* tetragonal Mn4NiPt4 (space group I4/mmm): DFT-PBEsol (remark: not the ground state) density of states within about 0.2 eV of the Fermi level 0.910 states/eV per atom, spin polarisation near the Fermi level 72.46 %, largest spin moment on one atom 3.280 μB
* tetragonal AlAu5 (space group P4/mmm), (001) plane strained biaxially by +0.8%: DFT-PBEsol density of states within about 0.2 eV of the Fermi level 0.288 states/eV per atom, energy relative to the unstrained cell 1.019 meV/atom, mean in-plane stress, positive in tension 1.222 GPa
* monoclinic Al5IrTa2 (space group C2/m): AM05 density of states within about 0.2 eV of the Fermi level 0.530 states/eV per atom
* tetragonal PdPtSi2 (space group P4mm), under uniaxial strain of +1% in the [100] direction: HSE03 density of states within about 0.2 eV of the Fermi level 0.149 states/eV per atom, energy relative to the unstrained cell 0.106 meV/atom, uniaxial stress, positive in tension 0.446 GPa